## Hg2MgSTe2 (#156)
PBEsol results
formation energy: -0.39 eV per atom

## lanthanum tantalate (#115)
PBE results
remark: doubtful: it includes the strain energy of another functional's geometry
formation energy: -2.88 eV per atom